Formula; Symmetry; Case; Method; Remark; Surface energy [J/m2]
ThSi2; I41/amd; (103) surface; PBE; -; 0.90
Nd2MgTiO6; P21/c; (11-2) surface; r²SCAN; -; 1.34
Ba3(BO3)As; P63/mmc; (10-12) surface, another cut; r2SCAN+rVV10; may be polar; 1.23
(111) orthorhombic PdPtGe surface; Pnma; -; r²SCAN; -; 1.15